Relaxed structures from a DFT study of Mn substituting for Co at the coincidence interface of Si-terminated CoSi2(111) with N-terminated wurtzite AlN(000-1)

They can include metastable forms and reference structures, such as a clean host or a free molecule. Learned potentials proposed many of the starting structures, and made any amorphous part.

A slab (Al52Co36N52Si72, net moment 8 μB), relaxed in r2SCAN with the first 53 atoms held:
212
Lattice="11.2757 0 0 -5.6379 9.765 0 0 0 33.66" pbc="T T F"
N 0.176 6.709 13.651
N 9.715 0.719 13.846
N 4.488 2.232 13.799
N 7.559 2.936 13.782
N -0.649 3.712 13.794
N 2.351 4.533 13.793
N 5.415 5.24 13.789
N -2.798 5.924 13.778
N 3.19 7.514 13.79
N 6.253 8.213 13.85
N -2.012 8.928 13.806
N 0.988 9.7 13.783
N 1.488 1.466 13.862
Al 6.229 1.706 14.346
Al 3.259 0.918 14.441
Al 9.303 2.517 14.44
Al 4.09 4 14.354
Al 7.144 4.7 14.353
Al -1.04 5.482 14.376
Al 1.856 6.281 14.371
Al 4.889 6.96 14.434
Al -0.272 8.388 14.364
Al 1.117 3.248 14.46
Al -3.301 7.631 14.463
Al 2.716 9.279 14.459
Al 0.179 0.21 14.569
Si 2.111 7.807 16.637
Si -1.71 7.852 16.642
Si 2.057 1.276 16.737
Si 9.616 1.294 16.721
Si 0.177 4.501 16.654
Si 5.817 7.832 16.716
Si 5.848 1.311 16.752
Si 3.943 4.515 16.758
Si 7.682 4.557 16.756
Co 0.189 6.721 16.759
Co 0.189 0.208 17.189
Co 3.943 0.233 17.203
Co 7.775 0.165 17.151
Co -1.701 3.445 17.211
Co 1.996 3.418 17.222
Co 3.966 6.725 17.178
Co -3.564 6.808 17.154
Co 5.824 3.458 17.36
Si -1.681 5.663 17.95
Si 2.048 5.628 17.963
Si 0.211 8.884 17.974
Si 7.712 2.344 18.084
Si 0.158 2.354 18.128
Si 3.924 2.384 18.12
Si 5.842 5.656 18.052
Si -3.567 8.929 18.094
Si 3.972 8.88 18.094
N 0.181 0.209 6.54
N 3.213 0.957 6.501
N 7.118 4.713 6.51
N -1.123 5.461 6.548
N 1.912 6.219 6.541
N 2.787 9.225 6.525
N 6.245 1.711 6.625
N 9.284 2.453 6.62
N 1.055 3.206 6.614
N 4.089 3.962 6.626
N 4.943 6.967 6.622
N -3.293 7.713 6.615
N -0.253 8.469 6.621
Al 9.733 0.652 6.92
Al 1.506 1.404 6.91
Al -0.697 3.756 6.949
Al -2.85 5.906 6.901
Al 0.189 6.661 6.907
Al 3.156 7.488 6.905
Al -2.007 9.031 6.943
Al 4.46 2.161 6.955
Al 7.534 3.023 6.952
Al 2.339 4.522 6.951
Al 5.45 5.201 6.956
Al 6.234 8.269 6.965
Al 1.109 9.708 6.95
N 9.724 0.722 8.893
N 1.477 1.467 8.893
N 4.525 2.223 8.907
N 7.561 2.947 8.904
N -0.678 3.693 8.89
N 2.351 4.444 8.893
N 5.365 5.225 8.905
N -2.867 5.982 8.885
N 0.18 6.739 8.889
N 3.239 7.481 8.886
N 6.253 8.216 8.903
N -2 8.961 8.89
N 1.03 9.733 8.892
Al -1.126 5.47 9.343
Al 1.927 6.228 9.346
Al 0.179 0.219 9.403
Al 3.205 0.96 9.39
Al 6.25 1.713 9.432
Al 9.297 2.451 9.43
Al 1.053 3.198 9.43
Al 4.081 3.968 9.435
Al 7.12 4.721 9.378
Al 4.946 6.978 9.434
Al -3.294 7.711 9.428
Al -0.267 8.475 9.404
Al 2.787 9.233 9.378
N 3.207 0.952 11.345
N 7.123 4.71 11.329
N -1.118 5.447 11.282
N 1.929 6.228 11.286
N -0.273 8.48 11.315
N 2.775 9.242 11.329
N 0.181 0.209 11.359
N 6.241 1.711 11.356
N 9.299 2.46 11.355
N 1.063 3.211 11.357
N 4.084 3.975 11.359
N 4.95 6.984 11.36
N -3.301 7.71 11.354
Al -2.834 5.953 11.846
Al 0.179 6.712 11.763
Al 9.723 0.708 11.899
Al 1.479 1.457 11.908
Al 4.499 2.212 11.871
Al 7.56 2.956 11.859
Al -0.672 3.716 11.862
Al 2.345 4.493 11.863
Al 5.397 5.231 11.865
Al 3.203 7.49 11.851
Al 6.25 8.227 11.909
Al -2.002 8.959 11.871
Al 1.032 9.712 11.858
Si 7.717 0.202 19.549
Si -3.569 6.734 19.539
Si 0.19 6.722 19.49
Si 3.954 6.72 19.546
Si 0.188 0.207 19.578
Si 3.945 0.217 19.566
Si -1.698 3.458 19.564
Si 2.054 3.458 19.577
Si 5.826 3.465 19.633
Co -1.668 5.651 20.227
Co 2.048 5.651 20.236
Co 0.193 8.866 20.238
Co 7.715 2.363 20.342
Co 5.833 5.652 20.324
Co -3.567 8.893 20.34
Co 3.947 8.885 20.337
Co 0.18 2.375 20.362
Co 3.935 2.376 20.364
Si 2.064 1.292 21.113
Si 5.828 1.271 21.08
Si 9.584 1.286 21.109
Si 0.188 4.559 21.082
Si 3.934 4.569 21.071
Si 7.727 4.56 21.065
Si -1.682 7.802 21.082
Si 2.066 7.8 21.084
Si 5.83 7.807 21.099
Si 7.716 2.376 22.643
Si -1.677 5.64 22.571
Si 2.069 5.639 22.577
Si 5.836 5.638 22.631
Si -3.557 8.889 22.646
Si 0.198 8.881 22.578
Si 3.954 8.886 22.645
Si 0.195 2.381 22.661
Si 3.953 2.378 22.658
Co 2.074 1.294 23.409
Co 5.835 1.279 23.376
Co 9.592 1.29 23.405
Co 0.196 4.562 23.372
Co 3.945 4.56 23.369
Co 7.726 4.556 23.362
Co -1.673 7.799 23.372
Co 2.068 7.799 23.374
Co 5.837 7.805 23.396
Si 5.836 3.466 24.138
Si 0.196 0.206 24.169
Si 3.959 0.199 24.159
Si 7.709 0.198 24.16
Si -1.679 3.472 24.153
Si 2.071 3.476 24.158
Si -3.551 6.719 24.153
Si 0.197 6.721 24.163
Si 3.949 6.722 24.154
Si 2.078 1.293 25.706
Si 5.837 1.289 25.679
Si 9.595 1.292 25.703
Si 0.198 4.554 25.677
Si 3.953 4.552 25.674
Si 7.72 4.552 25.669
Si -1.676 7.802 25.676
Si 2.074 7.802 25.678
Si 5.837 7.804 25.697
Co 3.96 0.207 26.448
Co 7.715 0.208 26.448
Co -1.681 3.466 26.441
Co 2.079 3.467 26.446
Co 5.838 3.465 26.426
Co -3.557 6.717 26.442
Co 3.957 6.718 26.442
Co 0.2 0.208 26.455
Co 0.2 6.719 26.455
Si 0.198 2.386 27.1
Si 3.964 2.382 27.089
Si 7.712 2.383 27.088
Si -1.68 5.633 27.103
Si 2.079 5.635 27.106
Si 5.838 5.629 27.087
Si -3.554 8.883 27.102
Si 0.2 8.886 27.109
Si 3.953 8.884 27.103

A slab (Al52Co35MnN52Si72, net moment 1 μB), relaxed in r2SCAN with the first 53 atoms held:
212
Lattice="11.2757 0 0 -5.6379 9.765 0 0 0 33.66" pbc="T T F"
N 0.176 6.709 13.651
N 9.715 0.719 13.846
N 4.488 2.232 13.799
N 7.559 2.936 13.782
N -0.649 3.712 13.794
N 2.351 4.533 13.793
N 5.415 5.24 13.789
N -2.798 5.924 13.778
N 3.19 7.514 13.79
N 6.253 8.213 13.85
N -2.012 8.928 13.806
N 0.988 9.7 13.783
N 1.488 1.466 13.862
Al 6.229 1.706 14.346
Al 3.259 0.918 14.441
Al 9.303 2.517 14.44
Al 4.09 4 14.354
Al 7.144 4.7 14.353
Al -1.04 5.482 14.376
Al 1.856 6.281 14.371
Al 4.889 6.96 14.434
Al -0.272 8.388 14.364
Al 1.117 3.248 14.46
Al -3.301 7.631 14.463
Al 2.716 9.279 14.459
Al 0.179 0.21 14.569
Si 2.111 7.807 16.637
Si -1.71 7.852 16.642
Si 2.057 1.276 16.737
Si 9.616 1.294 16.721
Si 0.177 4.501 16.654
Si 5.817 7.832 16.716
Si 5.848 1.311 16.752
Si 3.943 4.515 16.758
Si 7.682 4.557 16.756
Co 0.189 6.721 16.759
Co 0.189 0.208 17.189
Co 3.943 0.233 17.203
Co 7.775 0.165 17.151
Co -1.701 3.445 17.211
Co 1.996 3.418 17.222
Co 3.966 6.725 17.178
Co -3.564 6.808 17.154
Co 5.824 3.458 17.36
Si -1.681 5.663 17.95
Si 2.048 5.628 17.963
Si 0.211 8.884 17.974
Si 7.712 2.344 18.084
Si 0.158 2.354 18.128
Si 3.924 2.384 18.12
Si 5.842 5.656 18.052
Si -3.567 8.929 18.094
Si 3.972 8.88 18.094
Mn 3.653 5.711 5.179
N 4.055 4.056 6.393
N 2.007 6.179 6.389
N 4.871 6.892 6.382
N 3.213 0.972 6.47
N -1.093 5.461 6.511
N 2.767 9.228 6.524
N 0.162 0.169 6.591
N 6.222 1.735 6.613
N 9.279 2.455 6.618
N 1.042 3.184 6.637
N 7.128 4.722 6.57
N -3.305 7.71 6.588
N -0.244 8.455 6.594
Al 4.427 2.268 6.848
Al 0.238 6.642 6.844
Al 1.528 1.406 6.934
Al -0.702 3.759 6.94
Al -2.813 5.908 6.903
Al 6.165 8.124 6.885
Al -2.007 9.039 6.918
Al 1.095 9.723 6.949
Al 9.67 0.662 6.952
Al 7.534 3.023 6.975
Al 2.345 4.455 7.038
Al 5.442 5.194 7.01
Al 3.189 7.534 6.99
N 0.221 6.735 8.839
N 6.236 8.209 8.845
N 9.736 0.715 8.899
N 1.468 1.447 8.889
N 4.516 2.245 8.855
N 7.564 2.942 8.918
N -0.678 3.69 8.889
N 2.342 4.454 8.929
N 5.375 5.224 8.933
N -2.852 5.99 8.884
N 3.223 7.476 8.912
N -1.997 8.96 8.864
N 1.02 9.743 8.891
Al -1.106 5.478 9.32
Al 0.181 0.197 9.425
Al 3.223 0.965 9.363
Al 6.229 1.722 9.419
Al 9.3 2.452 9.436
Al 1.044 3.19 9.437
Al 4.088 3.97 9.44
Al 7.132 4.725 9.38
Al 1.929 6.228 9.409
Al 4.943 6.972 9.436
Al -3.299 7.718 9.403
Al -0.262 8.467 9.382
Al 2.772 9.236 9.386
N 3.209 0.954 11.329
N 6.234 1.714 11.35
N 7.131 4.711 11.332
N -1.109 5.451 11.27
N 1.928 6.23 11.315
N -3.306 7.715 11.337
N -0.274 8.474 11.3
N 2.772 9.247 11.332
N 0.183 0.201 11.362
N 9.302 2.458 11.358
N 1.063 3.203 11.358
N 4.084 3.973 11.363
N 4.951 6.988 11.36
Al -2.829 5.957 11.838
Al 0.176 6.715 11.775
Al 9.723 0.708 11.905
Al 1.483 1.452 11.909
Al 4.497 2.212 11.874
Al 7.558 2.955 11.856
Al -0.672 3.718 11.861
Al 2.345 4.487 11.869
Al 5.402 5.23 11.861
Al 3.206 7.497 11.86
Al 6.253 8.223 11.919
Al -2.003 8.96 11.862
Al 1.025 9.714 11.853
Si 7.716 0.202 19.544
Si -3.571 6.733 19.538
Si 0.188 6.724 19.494
Si 3.954 6.723 19.546
Si 0.183 0.206 19.579
Si 3.946 0.215 19.567
Si -1.702 3.455 19.565
Si 2.053 3.459 19.584
Si 5.829 3.462 19.633
Co -1.67 5.649 20.224
Co 2.047 5.659 20.245
Co 0.194 8.868 20.24
Co 7.714 2.359 20.343
Co 5.832 5.651 20.32
Co -3.568 8.892 20.335
Co 3.944 8.886 20.338
Co 0.173 2.371 20.369
Co 3.94 2.372 20.371
Si 2.063 1.291 21.11
Si 5.83 1.271 21.107
Si 9.581 1.284 21.14
Si 0.186 4.559 21.083
Si 3.933 4.569 21.069
Si 7.725 4.557 21.067
Si -1.683 7.801 21.084
Si 2.066 7.804 21.108
Si 5.828 7.806 21.098
Si 7.711 2.377 22.629
Si -1.684 5.641 22.566
Si 5.836 5.638 22.624
Si 2.063 5.651 22.589
Si -3.56 8.883 22.639
Si 0.191 8.877 22.566
Si 3.952 8.881 22.63
Si 0.171 2.367 22.672
Si 3.965 2.363 22.667
Co 2.068 1.285 23.402
Co 5.853 1.261 23.42
Co 0.184 4.56 23.369
Co 3.946 4.558 23.36
Co 7.723 4.552 23.364
Co -1.675 7.799 23.375
Co 2.061 7.82 23.415
Co 5.832 7.804 23.394
Co 9.56 1.272 23.457
Si 2.066 3.473 24.136
Si 5.829 3.471 24.137
Si -3.555 6.717 24.14
Si 0.201 0.203 24.17
Si 3.943 0.197 24.164
Si 7.704 0.193 24.176
Si -1.679 3.477 24.156
Si 0.187 6.707 24.167
Si 3.949 6.711 24.151
Si 2.074 1.272 25.699
Si 5.862 1.269 25.704
Si 9.558 1.27 25.731
Si 0.18 4.56 25.673
Si 3.964 4.558 25.665
Si 7.717 4.569 25.662
Si -1.696 7.789 25.668
Si 2.07 7.829 25.698
Si 5.851 7.792 25.685
Co 5.829 3.43 26.434
Co 2.076 3.463 26.417
Co -3.561 6.715 26.423
Co 3.92 6.73 26.449
Co 0.168 0.226 26.467
Co 3.985 0.228 26.464
Co -1.68 3.429 26.456
Co 0.232 6.731 26.472
Si 0.239 2.407 27.083
Si 3.916 2.407 27.074
Si 7.707 2.515 27.098
Si -1.673 5.628 27.102
Si 2.078 5.578 27.093
Si 5.824 5.623 27.081
Si 0.061 8.809 27.137
Si 4.067 8.814 27.113
Si -3.557 8.89 27.098

A slab (Al52Co35MnN52Si72, net moment 1 μB), relaxed in r2SCAN with the first 53 atoms held:
212
Lattice="11.2757 0 0 -5.6379 9.765 0 0 0 33.66" pbc="T T F"
N 0.176 6.709 13.651
N 9.715 0.719 13.846
N 4.488 2.232 13.799
N 7.559 2.936 13.782
N -0.649 3.712 13.794
N 2.351 4.533 13.793
N 5.415 5.24 13.789
N -2.798 5.924 13.778
N 3.19 7.514 13.79
N 6.253 8.213 13.85
N -2.012 8.928 13.806
N 0.988 9.7 13.783
N 1.488 1.466 13.862
Al 6.229 1.706 14.346
Al 3.259 0.918 14.441
Al 9.303 2.517 14.44
Al 4.09 4 14.354
Al 7.144 4.7 14.353
Al -1.04 5.482 14.376
Al 1.856 6.281 14.371
Al 4.889 6.96 14.434
Al -0.272 8.388 14.364
Al 1.117 3.248 14.46
Al -3.301 7.631 14.463
Al 2.716 9.279 14.459
Al 0.179 0.21 14.569
Si 2.111 7.807 16.637
Si -1.71 7.852 16.642
Si 2.057 1.276 16.737
Si 9.616 1.294 16.721
Si 0.177 4.501 16.654
Si 5.817 7.832 16.716
Si 5.848 1.311 16.752
Si 3.943 4.515 16.758
Si 7.682 4.557 16.756
Co 0.189 6.721 16.759
Co 0.189 0.208 17.189
Co 3.943 0.233 17.203
Co 7.775 0.165 17.151
Co -1.701 3.445 17.211
Co 1.996 3.418 17.222
Co 3.966 6.725 17.178
Co -3.564 6.808 17.154
Co 5.824 3.458 17.36
Si -1.681 5.663 17.95
Si 2.048 5.628 17.963
Si 0.211 8.884 17.974
Si 7.712 2.344 18.084
Si 0.158 2.354 18.128
Si 3.924 2.384 18.12
Si 5.842 5.656 18.052
Si -3.567 8.929 18.094
Si 3.972 8.88 18.094
Mn 4.511 8.711 5.196
N 0.1 0.135 6.379
N 4.925 7.069 6.388
N 2.88 9.19 6.383
N 9.271 2.467 6.534
N 4.085 3.975 6.499
N -0.224 8.469 6.542
N 3.203 0.951 6.596
N 6.261 1.697 6.603
N 1.035 3.177 6.601
N 7.091 4.74 6.612
N -1.124 5.465 6.626
N 1.915 6.197 6.609
N -3.281 7.733 6.551
Al 5.298 5.282 6.849
Al 1.397 1.361 6.892
Al 4.5 2.275 6.938
Al 2.388 4.463 6.92
Al 0.214 6.748 6.937
Al -1.954 8.915 6.916
Al 1.12 9.656 6.853
Al 9.696 0.772 7
Al 7.599 2.963 6.963
Al -0.74 3.667 6.957
Al -2.875 6.035 6.963
Al 3.184 7.437 7.02
Al 6.309 8.202 7.009
N 1.464 1.439 8.849
N 1.089 9.739 8.842
N 9.729 0.708 8.921
N 4.516 2.195 8.886
N 7.528 2.975 8.907
N -0.669 3.712 8.896
N 2.341 4.435 8.89
N 5.387 5.255 8.854
N -2.855 5.95 8.9
N 0.164 6.712 8.902
N 3.222 7.48 8.927
N 6.246 8.23 8.925
N -1.992 8.994 8.888
Al -0.247 8.495 9.337
Al 3.204 0.957 9.415
Al 6.249 1.699 9.411
Al 9.284 2.464 9.394
Al 1.057 3.195 9.418
Al 4.094 3.974 9.357
Al 7.099 4.726 9.417
Al -1.119 5.455 9.411
Al 1.914 6.202 9.366
Al 4.954 6.984 9.438
Al -3.285 7.727 9.389
Al 2.793 9.233 9.432
Al 0.172 0.203 9.451
N 6.24 1.706 11.344
N 9.295 2.463 11.339
N 1.063 3.198 11.349
N 4.091 3.976 11.323
N 7.117 4.715 11.345
N -1.119 5.446 11.314
N 1.927 6.222 11.298
N -3.294 7.709 11.337
N -0.263 8.485 11.284
N 0.184 0.213 11.379
N 3.2 0.958 11.352
N 4.95 6.982 11.364
N 2.776 9.242 11.355
Al 2.351 4.484 11.85
Al 0.181 6.722 11.764
Al 9.721 0.716 11.905
Al 1.48 1.457 11.926
Al 4.501 2.219 11.861
Al 7.557 2.954 11.855
Al -0.671 3.708 11.864
Al 5.388 5.229 11.867
Al -2.838 5.959 11.856
Al 3.203 7.484 11.857
Al 6.258 8.222 11.906
Al -1.994 8.957 11.855
Al 1.028 9.712 11.861
Si 7.716 0.202 19.544
Si -3.571 6.733 19.538
Si 0.187 6.724 19.494
Si 3.954 6.723 19.546
Si 0.183 0.205 19.579
Si 3.946 0.215 19.567
Si -1.702 3.455 19.565
Si 2.053 3.459 19.584
Si 5.829 3.462 19.633
Co -1.67 5.649 20.224
Co 2.047 5.659 20.245
Co 0.194 8.868 20.24
Co 7.714 2.359 20.343
Co 5.832 5.651 20.32
Co -3.568 8.892 20.335
Co 3.944 8.886 20.338
Co 0.174 2.371 20.369
Co 3.94 2.372 20.371
Si 2.063 1.291 21.11
Si 5.83 1.271 21.106
Si 9.581 1.284 21.14
Si 0.186 4.559 21.083
Si 3.933 4.569 21.069
Si 7.725 4.557 21.067
Si -1.683 7.801 21.084
Si 2.066 7.804 21.107
Si 5.828 7.806 21.098
Si 7.711 2.377 22.629
Si -1.684 5.641 22.566
Si 5.836 5.638 22.624
Si 2.063 5.651 22.589
Si -3.56 8.883 22.639
Si 0.191 8.877 22.566
Si 3.952 8.881 22.63
Si 0.171 2.367 22.672
Si 3.965 2.363 22.667
Co 2.068 1.285 23.402
Co 5.853 1.261 23.42
Co 0.184 4.56 23.369
Co 3.946 4.558 23.36
Co 7.723 4.552 23.364
Co -1.675 7.799 23.375
Co 2.061 7.82 23.415
Co 5.832 7.804 23.394
Co 9.56 1.272 23.456
Si 2.066 3.473 24.136
Si 5.829 3.47 24.137
Si -3.555 6.717 24.14
Si 0.201 0.203 24.17
Si 3.943 0.197 24.163
Si 7.704 0.193 24.176
Si -1.679 3.477 24.156
Si 0.187 6.707 24.166
Si 3.949 6.711 24.15
Si 2.074 1.272 25.699
Si 5.862 1.268 25.704
Si 9.558 1.27 25.731
Si 0.18 4.56 25.673
Si 3.964 4.558 25.665
Si 7.717 4.569 25.662
Si -1.696 7.789 25.668
Si 2.07 7.829 25.698
Si 5.851 7.792 25.685
Co 5.83 3.429 26.434
Co 2.075 3.463 26.417
Co -3.561 6.715 26.422
Co 3.921 6.73 26.449
Co 0.168 0.226 26.467
Co 3.985 0.228 26.463
Co -1.68 3.429 26.456
Co 0.232 6.732 26.471
Si 0.239 2.407 27.083
Si 3.916 2.407 27.074
Si 7.707 2.514 27.097
Si -1.673 5.628 27.102
Si 2.078 5.578 27.093
Si 5.824 5.623 27.081
Si 0.061 8.809 27.137
Si 4.067 8.814 27.113
Si -3.557 8.89 27.098
